DFT results

crystal	symmetry	system	method	result	observed
CuNi₂PtO₅	#63	-	r2SCAN+U	E_form -0.8 eV per atom	-
Ge₅Te₃	#164	-	r2SCAN+rVV10	E_form 0.0 eV per atom	-
Al₃NbO₆	#1	-	r2SCAN	E_form -3.1 eV per atom	-
Ca₂OTe	#63	-	r2SCAN	density 3.87 g/cm^3; cohesive energy per atom 4.78 eV per atom	-
Bi2MnHfS6	P21/c	-	r2SCAN+rVV10	density 6.12 g/cm^3; ΔE vs. competing phases 23 meV per atom; cohesive energy per atom 4.34 eV per atom	-
dititanium trioxide (Ti₂O₃)	#70	(0 1 0) surface plane	r2SCAN	workfunction 2.9 eV	Ti2O3 (R-3c): work function 3.9 eV (single crystal, (10-12) face, UHV cleaved)
K₄CdSbP (0001) surface	#160	-	r2SCAN	surface energy σ 0.2 J/m^2	-
Ba₄TiIr₂O₁₂ (0001) surface	#166	-	r2SCAN	E_vac − E_VBM 4.2 eV	-
FeRhO₂(SO₄)	#5	-	r2SCAN+U+rVV10	net magnetic moment μ 0.0 μB per atom	-
La₁₁CoNiSb₁₀Te	#1	double counting: fixed, bands: r2scan, kelvin: 600	r2SCAN+DMFT at 600 K with a fixed double counting	relative DMFT spectral weight of the magnetic ions at the poorer gap edge (taken as 0 for no gap or a gap set by a wide band) 0.00 %	-
CrGe₃	#191	spin polarization neglected	r2SCAN	E_form 0.3 eV per atom	-
SrTeF₆	#14	-	r2SCAN	calculated smallest direct gap 6.17 eV	-